Calculated properties

r2SCAN+rVV10 run on tetragonal Lu₃As₂Se in I4/mmm finished: bulk modulus = 92 GPa
r2SCAN run on trigonal TiTa₁₃C₇ in P3 finished: bulk modulus = 266 GPa